With r²SCAN, we obtain for neutral V_Al (next to 7 Al, 3 Rh and 1 Ti) in orthorhombic TiRh₂Al₈ (Immm) (33-atom cell) a density of states within about 0.4 eV of the Fermi level of 0.398 states/eV per atom.
Calculations on Ag_Mg (next to 2 Al, 2 In and 8 Mg) in tetragonal ordered Mg₃In₀.₅Al₀.₅ (P4/mmm) (8.33% Ag) with PBEsol yield a density of states within about 0.4 eV of the Fermi level of 0.429 states/eV per atom.
With SG4, we obtain for Al_Ti in B11 TiAu (P4/nmm) (1 in 16) a density of states within about 0.4 eV of the Fermi level of 0.642 states/eV per atom.
Calculations on rhombohedral PdNi₃Se₆ (R3) with r2SCAN+rVV10 yield a density of states within about 0.4 eV of the Fermi level of 0.553 states/eV per atom.